Computed values

We ran r2SCAN with the gap of HSE06, with independent particles on Pb<sub>4</sub>Hf<sub>3</sub>TiO<sub>12</sub> (Pc, no. 7) and found that its highest principal refractive index n<sub>max</sub> (532 nm) is 2.45.
When Ba2PbTi4SnO12 (Pmm2) is calculated with r2SCAN with the gap of HSE06, with independent particles, the highest principal refractive index n<sub>max</sub> (532 nm) is 2.54.
When TlBa<sub>2</sub>BiTi<sub>4</sub>O<sub>12</sub> (Amm2, no. 38) is calculated with r2SCAN with the gap of HSE06, with independent particles, the highest principal refractive index n<sub>max</sub> (532 nm) is 2.36.